Simulation summary

* gaseous S(NEt2)2, name: bis(diethylamido)sulfur: ωB97M-V//ωB97X-D3(BJ) nitrogen 2p content of the orbital vacated by vertical electron removal 70 %, carbon 2p content of the orbital vacated by vertical electron removal 11 %, hydrogen 1s content of the orbital vacated by vertical electron removal 8 %, sulfur 3p content of the orbital vacated by vertical electron removal 5 %, root-mean-square orbital radius r_rms of the electron removed by vertical ionization 1.8 Å